crystal & symmetry & system & theory & remark & result \\
\hline
bare a-Al$_2$O$_3$ & - & B atom (in BCl2; bonded to 2 Cl, and to 2 O of the surface) of reacted BCl3 (split into BCl2 (on Al and O) and Cl (on Al)), coverage 0.90 per nm² & HSE06 ΔSCF on r2SCAN+rVV10 geometries & not checked against measurements; one small patch, and a learned potential made the glass; other products may be lower & B 1s chemical shift referenced to the boron atom bonded to 3 Cl in the free BCl$_3$ molecule -0.77 eV \\
W-for-Ni substitution at the coincidence-type interphase boundary between (110)-oriented NiAl and (0001)-oriented Ru & - & one solute atom per 0.93 nm², matched at 8:15 surface cells, rotated by 30°, Ru strained by -0.2% and -2.2% & r2SCAN meta-GGA & not checked against measurements; an idealized interface, with no sites tried inside the Ru; the conductor would break within itself first & surface segregation energy of the solute from a substitutional site in bulk NiAl to the Ru fracture surface, negative when segregation is favorable 0.20 eV \\
reaction Ir(CH2CHCHCH2)(Cp)* → Ir(CH2CHCCH2)(Cp)* + H* on Ir(111) precovered with 5.6 NH per nm² & - & 1.61 nm² cell & harmonic transition-state theory on r2SCAN+rVV10//rev-vdW-DF2 & the same calculation in rev-vdW-DF2 missed its lab check on clean surfaces' barriers; the layer rearranges into a lower form than its reference; the layer has a lower arrangement that the search missed; counts from the reactant's rearranged layer; the top may be too high, as its layer is in a higher form than the reactant's; the search may have missed a lower arrangement of the layer; may be too fast, as any rise to the separated fragments isn't counted & log10(k$_f$/s⁻¹) at 200 °C 3.6; log10(k$_f$/s⁻¹) at 300 °C 5.1; log10(k$_f$/s⁻¹) at 400 °C 6.2 \\
CTa$_2$ & P$\bar{3}$m1 & Ga atom occupying a Ta lattice site, rich limits set by the pure elements or spontaneous vacancies, ignoring other compounds & optB86b-vdW on r2SCAN geometries & not checked against measurements & Ga impurity formation energy in the Ta-rich limit, referenced to bulk Ga 2.70 eV; Ga impurity formation energy in the C-rich limit, referenced to bulk Ga 1.70 eV \\
bare Co(0001) & - & surface Co atom (bonded to H and 9 Co; 0.1 Å above the adsorbate-free surface's top heavy atom) beside intact adsorbed SiH(NMe2)3, coverage 1.19 per nm² & RPBE ΔSCF on r2SCAN+rVV10 geometries & its lab check passed, but had no case like this; at best metastable, as a reacted form is lower; about the mean of a spin-split line & ΔE$_B$(Co 2p3/2) relative to the substrate line -0.13 eV \\
Cl diffusion along the Σ19 (116)[1-10] symmetric tilt grain boundary in bcc Mo & - & - & DFT (PBEsol) & the same calculation in r2SCAN missed its lab check & Q along [1$\bar{1}$0] (formation + migration) 1.28 eV; Q along [33$\bar{1}$] (formation + migration) 3.18 eV; minimum activation energy over directions, referenced to bulk diffusion -1.88 eV; Q$_{gb}$,min − Q$_{bulk}$ + E$_{seg}$ -4.80 eV \\
α-cristobalite SiO2(101) with 4.9 single silanols per nm² & - & C atom (bonded to 3 C and Sc; one of 2 alike) of intact adsorbed Sc(MeCp)3, coverage 0.61 per nm² & r2SCAN ΔSCF on r2SCAN+rVV10 geometries & its lab check passed, but had no case like this; partly dissociated, with a bond stretched by over 18% & C 1s core-level binding energy (CLBE, from the surface's pre-adsorption vacuum level, aligned to one measured peak) 289.39 eV \\
reaction TiF4(g) + 11/4 Si3H8(g) → TiSi2(s) + 1/2 SiF2(g) + 3 SiH3F(g) + H2(g) + 11/4 SiH4(g) & - & - & optB88-vdW//rev-vdW-DF2 & this method missed its lab check, putting depositions too far uphill & reaction energy (electronic) -0.33 eV; Gibbs free energy of reaction at 200 °C and 1 bar partial pressure of each gas -2.03 eV; Gibbs free energy of reaction at 300 °C and 1 bar partial pressure of each gas -2.35 eV; Gibbs free energy of reaction at 400 °C and 1 bar partial pressure of each gas -2.66 eV \\
Al(dmap)Cl adsorbed on Al/Cu-terminated θ-CuAl2(101) & - & dmap: 1-dimethylamino-2-propoxide & optB88-vdW//rev-vdW-DF2 & the same calculation in rev-vdW-DF2 missed its lab check & formation energy with respect to solid Al and gas-phase CH$_4$, H$_2$O, NH$_3$, HCl and H$_2$ -0.10 eV \\
RuO4 adsorbed on Ru(0001) precovered with 5.9 CH3 per nm² & - & 1.02 nm² cell & r2SCAN+rVV10//rev-vdW-DF2 & the same calculation in rev-vdW-DF2 missed its lab check on clean surfaces; an adsorbed state may be short-lived; it may split as it lands & E$_{ads}$ (negative if bound) -4.41 eV \\
amorphous Nb2O5 & - & reaction Nb-O + CH3OH → Nb-OCH3 + H-O of one molecule with one Nb-O bond, at one 2.05 Å bond picked for a low transition state, with the attacked Nb bonded to 6 O, and the leaving O to 2 Nb at an angle of 135° to the bond & r2SCAN on r2SCAN+rVV10 geometries & not checked against measurements; a learned potential made the glass; the search is unsure in glasses with a metal & energy of the pre-reaction complex relative to the gas-phase molecule and the bare glass -0.45 eV \\
amorphous In-Ga-Zn oxide (In:Ga:Zn = 1:3:6) & - & Ga atom (neighbours O at 1.80, 1.80 and 1.80 Å; H at 1.68 Å; nearest metal Ga at 3.03 Å; 1.68 Å from the defect) at an O vacancy holding one H (charge +1; as H on metal; the missing O was bonded to 2 Ga and 1 Zn; nearest metals Ga at 1.8 Å, Ga at 1.8 Å, Zn at 2.6 Å, Zn at 3.2 Å and Ga at 3.4 Å) & r2SCAN meta-GGA & not checked against measurements; a learned potential made the glass; without the cell's charged background, about 0.2 eV higher per unit of positive charge; with the core hole its sign may differ & Ga 1s binding energy shift in the initial-state approximation, relative to the Ga mean in the pristine film 0.28 eV; initial-state ΔBE(Ga 1s) vs. the same atom without the defect 0.75 eV \\
m-HfO$_2$ & - & S atom occupying an O lattice site paired with a vacancy on the O sublattice, charge -1, spin 1/2, on the O site with 3 Hf at a mean 2.08 Å and the O site with 3 Hf at a mean 2.08 Å, about C1 symmetry, nucleus: O with 4 Hf at 2.14 to 2.26 Å, 2.14 Å from the atom with the most spin & PBEsol on HSE06 geometries & this charge is never the stable one & a$_{iso}$(¹⁷O) -0.22 MHz; ¹⁷O dipolar hyperfine coupling T (A∥ = a$_{iso}$ + 2T) -5.50 MHz; N↑ − N↓ in the atom's Voronoi cell 0.067 electrons \\
2nd intermediate of water cleaving the Si–Ge bond of SiF$_3$–Ge(SiH$_3$)$_3$ (cluster model, SiGe) in aqueous solution & - & 3 further explicit waters, in pure water, associative path; at this point: with the bond broken and a new group on the center & ωB97M-V/SMD//B3LYP-D4 & - & partial charge on the central Si from IAO population analysis 2.13 e; IAO charge on the leaving Ge -0.58 e; WBI(Si–O, new bond) 0.84 \\
TiC & Fm-3m & F trapped at a vacancy of Ti & r2SCAN meta-GGA & not checked against measurements; the lone vacancy reconstructs, with host C displaced off the lattice sites & log10 of the vacancy concentration per host atom required to trap 50% of the F at 100 °C -52.4; log10 of the vacancy concentration per host atom required to trap 50% of the F at 400 °C -28.9; log10 of the vacancy concentration per host atom required to trap 50% of the F at 800 °C -18.0 \\
monoclinic Ga$_2$O$_3$ & - & Tc atom occupying a Ga lattice site, charge +2, spin 1, on the Ga site with 6 O at a mean 2.00 Å, about C1 symmetry, nucleus: Ga with 4 O at 1.82 to 1.87 Å, 3.39 Å from the atom with the most spin & HSE06 hybrid DFT & the isotropic part lacks core polarization & isotropic hf interaction constant a of ⁶⁹Ga 20.2 MHz; ⁶⁹Ga anisotropic hyperfine parameter b (A∥ = a + 2b) 1.97 MHz \\